Calculated properties

amorphous SiO2 with 4.1 OH per nm², reaction [C8H17O3P]H* + Ru(EtCp)2 → [C8H17O3P]Ru(EtCp)* + EtCpH (Ru(EtCp)2 = bis(ethylcyclopentadienyl)ruthenium) at a full inhibitor layer of octylphosphonic acid (bound by OctPO3H2 + OH* → PC8H18O3* + H2O; 4.1 per nm²), 1.45 nm² cell, gas at 10 Pa
functional: transition-state theory on rev-vdW-DF2//r2SCAN+rVV10
remark: not checked against measurements; from a constrained structure, not a true saddle; one patch of a glass that a learned potential made; the final products' energy is unknown; the slab has a lower form; with estimated vibrations
log10 of the net rate per site in s⁻¹ at 150 °C, ignoring competing reactions: -64.6
log10 of the net rate per site in s⁻¹ at 250 °C, ignoring competing reactions: -52.9
log10 of the net rate per site in s⁻¹ at 350 °C, ignoring competing reactions: -44.9